Computed values

At the Boltzmann equation in PET-MAD, on a structure that the potential relaxed and DFT didn't level, NbVO5 (space group P4/n) (temperature: 600) shows a share of the lattice thermal conductivity that is tunnelling between modes at 600 K by the Boltzmann equation in a learned potential of 21 %, a share of the heat-carrying phonons' scattering that is by four-phonon collisions at 600 K by the Boltzmann equation in a learned potential of 16 % and a free path beyond which half of the heat is carried at 600 K by the Boltzmann equation in a learned potential of 7.4 nm.
At the Boltzmann equation in PET-MAD, on a structure that the potential relaxed and DFT didn't level, ZrO2 (space group Pnma) (temperature: 600) shows a share of the lattice thermal conductivity that is tunnelling between modes at 600 K by the Boltzmann equation in a learned potential of 11 %, a share of the heat-carrying phonons' scattering that is by four-phonon collisions at 600 K by the Boltzmann equation in a learned potential of 9 % and a free path beyond which half of the heat is carried at 600 K by the Boltzmann equation in a learned potential of 11.1 nm.